Calculated properties

zincblende silicon carbide, pair made of a silicon vacancy and a carbon-on-silicon antisite, 3C polytype, charge -1, spin 3/2, about Cs symmetry, nucleus: C with 4 C at 1.57 to 1.67 Å, part of the defect, 1.57 Å from the atom with the most spin | HSE06 | smallest-magnitude principal value of the ¹³C hyperfine tensor -7.88 MHz | middle principal component of the carbon-13 HFC tensor (ordered by magnitude) -8.91 MHz | ¹³C hyperfine tensor eigenvalue with the largest absolute value -9.04 MHz | core-polarization contribution to the ¹³C isotropic hyperfine coupling constant 1.04 MHz
C (carbon) (space group Fd-3m, no. 227), pair made of interstitial hydrogen and substitutional magnesium, charge +1, spin 1, about C3v symmetry, nucleus: C with 1 H at 1.01 Å and 3 C at 1.51 Å, 2.94 Å from the atom with the most spin | HSE06 | smallest-magnitude principal value of the ¹³C hyperfine tensor -8.01 MHz | middle principal component of the carbon-13 HFC tensor (ordered by magnitude) -8.01 MHz | ¹³C hyperfine tensor eigenvalue with the largest absolute value -9.39 MHz | core-polarization contribution to the ¹³C isotropic hyperfine coupling constant 0.36 MHz